Simulation summary

[DD-r²SCAN + one-dimensional multiphonon theory with HSE06 coupling] m-ZrO2, As_O center, O site surrounded by 4 Zr atoms averaging 2.21 Å away, m_tot(q = +3) = 0 μB, m_tot(q = +2) = 1 μB, q = +2 not in its ground-state configuration (remark: it has rearranged away from the named sites; one charge is never the lowest (negative U); from an extrapolated curve; near or past the s-wave limit, so it only shows fast capture; such values missed their lab check badly, and real capture can be far faster): direct multiphonon capture cross-section at 300 K (electron capture at charge +3) = 3.4e-13 cm²
[G0W0 from r²SCAN + r²SCAN relaxation energies] lead zirconium titanium oxide Pb2ZrTiO6 [R3m], Se_O center, site 9b, coordination 1 Ti + 1 Zr, d_avg = 2.05 Å (remark: a lower state may be missing; an unsure finite-size correction; the host's gap is unsure; not converged with the cell's size; not checked against measurements): transition level above valence band (+6/0) = 1.31 eV
[r²SCAN+rVV10] aminated monoclinic HfO2(001), with 3.8 bridging NH2 and 3.8 bridging OH per nm², C atom (in C5HF6O2; bonded to O and 2 C; one of 2 alike) of reacted hexafluoroacetylacetone (enol) (split into C5HF6O2 (on Hf) and H (on O)), coverage 0.95 per nm² (remark: the surface is metastable, as it has a lower form; other products may be lower): bond length C-O = 1.24 Å, shortest bond length C-C = 1.41 Å, longest bond length C-C = 1.54 Å, height above the adsorbate-free surface's top heavy atom = 3.0 Å
[r²SCAN on HSE06 geometries] zinc-blende GaP [F-43m], Ga on P's site, charge -1, spin 1/2, about Cs symmetry, nucleus: Ga with 4 P at 2.36 Å, 6.01 Å from the atom with the most spin, mean of 2 alike: net spin on the atom (in its Voronoi cell) = 0.017 electrons
[r²SCAN on HSE06 geometries] zircon (ZrSiO4), nearest-neighbor F_O–La_Zr pair, charge -1, spin 1/2, about Cs symmetry, nucleus: O with 1 Si at 1.60 Å, 1 Zr at 2.19 Å and 1 La at 2.32 Å, 2.19 Å from the atom with the most spin (remark: this charge is never the stable one; in a test radical the isotropic part was over 25% off the all-electron value): isotropic ¹⁷O hyperfine coupling a = 1.17 MHz, axial ¹⁷O hyperfine coupling b (A∥ = a + 2b) = -0.52 MHz
[ωB97M-V/SMD//B3LYP-D4] transition state of the second step of aqueous silicon–nitrogen bond cleavage by H3PO4 in the silicon nitride model compound Si(OH)3–NHSiH3, 2 further explicit waters, etchant at 1 mol/L, associative path; at this point: Si-N breaks: Si-N Wiberg bond order (bond to the leaving group) = 0.17, intrinsic atomic orbital charge on the central Si = 1.91 e, intrinsic atomic orbital charge on the leaving N = -0.99 e
[PBE0-D3(BJ)/SMD//B3LYP-D4] aqueous cleavage of the Si-N bond of Si(NHSiH3)2(OH)-NHSiH3 (a cluster model of silicon nitride) by H2O2 with its O-O bond intact, associative pathway, 3 additional explicit waters, etchant concentration 1 mol/L (remark: this method missed its lab check; the change with temperature is unreliable; ωB97M-V's Si-N barriers are far below those from measured etch rates): log10 of the Eyring rate per bond in s⁻¹ (80 °C, 1 mol/L of etchant) = -2.6
[HISS] N_C–H complex near the interface between SiO2 and the polar faces of 4H-SiC, in the 4H-SiC, 3.9 Å away from interface 1 with SiO2, Si face (0001) (remark: one site in one model; the passivant doesn't stay bonded at the defect; its depth differs with its charge; the same calculation in HSE06 missed its lab check): transition level above valence band of 4H-SiC (+2/0) = 1.45 eV
[RPBE//rev-vdW-DF2] CN* on Al/Cu-terminated θ-CuAl2(101) (remark: the same calculation in rev-vdW-DF2 missed its lab check): formation energy (against CH4(g), NH3(g) and H2(g)) = 2.80 eV
[ωB97M-V/SMD//B3LYP-D4] transition state in the aqueous cleavage of the Ge-Si bond of GeH2(SiH3)-SiH3 (a cluster model of SiGe) by HF, 6 further explicit waters, etchant at 1 mol/L, direct path with no adduct; at this point: Ge-F forms, Ge-Si breaks and H transfer: Ge-Si Wiberg bond order (bond to the leaving group) = 0.16, intrinsic atomic orbital charge on the central Ge = 0.63 e, intrinsic atomic orbital charge on the leaving Si = -0.03 e, Ge-F Wiberg bond order (forming bond) = 0.49
[rev-vdW-DF2] unpassivated (110) face of rutile-structured GeO2, ordered monolayer of the alcohol C18H38O (R-OH → RO* + H*, R = octadecyl, H* on a surface anion), molecular coverage 2.8 nm⁻², 1 per periodic cell (remark: this kind of calculation missed its lab check; sensitive to the slab's thickness; such tilts were far too large): tilt of the tails from the surface normal = 61 degrees
[PBEsol on r²SCAN geometries] Sc-Al compound ScAl [Pm-3m], vacancy-mediated rhenium diffusion, replacing aluminum, with an aluminum-site vacancy as its partner (remark: not checked against measurements): solute-vacancy binding energy (positive if they attract) = -0.03 eV